interstitial O atom at the boundary between fcc Ir grains meeting on (1 -4 1)/(-11 -4 5), asymmetric Σ27, 35.4°, 123 sites prescreened with a machine-learned potential, this one at rank 40 from the most stable, 1.06 solute atoms per square nanometre
functional: GGA-PBEsol
remark: not checked against measurements; the solute changed the boundary's structure
segregation energy from its most stable site in bulk Ir (negative if bound): -1.31 eV